DFT results

We ran PBE0-D3(BJ) on the gas-phase reaction InMe2Ph → InMe2 + Ph and found that its In-C distance to the leaving ligand in the reactant is 2.155 Å, its total Wiberg-Mayer bond order to the leaving ligand is 0.82, its relaxed force constant of the bond that breaks is 195 N/m, its Bader charge on the leaving ligand in the reactant is -0.45 e and its electronic dissociation energy to unrelaxed fragments is 324 kJ/mol.

When the gas-phase reaction In(nPr)3 → In(nPr)2 + nPr is calculated with PBE0-D3(BJ), the In-C distance to the leaving ligand in the reactant is 2.183 Å, the total Wiberg-Mayer bond order to the leaving ligand is 0.83, the relaxed force constant of the bond that breaks is 172 N/m, the Bader charge on the leaving ligand in the reactant is -0.40 e and the electronic dissociation energy to unrelaxed fragments is 284 kJ/mol.

We ran PBE0-D3(BJ) on the gas-phase reaction In(CH2Ph)Cl2 → InCl2 + CH2Ph and found that its In-C distance to the leaving ligand in the reactant is 2.156 Å, its total Wiberg-Mayer bond order to the leaving ligand is 0.81, its relaxed force constant of the bond that breaks is 179 N/m, its Bader charge on the leaving ligand in the reactant is -0.25 e and its electronic dissociation energy to unrelaxed fragments is 252 kJ/mol.

When the gas-phase reaction InMe2Et → InMeEt + Me is calculated with PBE0-D3(BJ), the In-C distance to the leaving ligand in the reactant is 2.167 Å, the total Wiberg-Mayer bond order to the leaving ligand is 0.84, the relaxed force constant of the bond that breaks is 183 N/m, the Bader charge on the leaving ligand in the reactant is -0.42 e and the electronic dissociation energy to unrelaxed fragments is 304 kJ/mol.

We ran PBE0-D3(BJ) on the gas-phase reaction InMe2I → InMeI + Me and found that its In-C distance to the leaving ligand in the reactant is 2.140 Å, its total Wiberg-Mayer bond order to the leaving ligand is 0.86, its relaxed force constant of the bond that breaks is 196 N/m, its Bader charge on the leaving ligand in the reactant is -0.33 e and its electronic dissociation energy to unrelaxed fragments is 294 kJ/mol.

When the gas-phase reaction In(iPr)3 → In(iPr)2 + iPr is calculated with PBE0-D3(BJ), the In-C distance to the leaving ligand in the reactant is 2.198 Å, the total Wiberg-Mayer bond order to the leaving ligand is 0.80, the relaxed force constant of the bond that breaks is 163 N/m, the Bader charge on the leaving ligand in the reactant is -0.39 e and the electronic dissociation energy to unrelaxed fragments is 253 kJ/mol.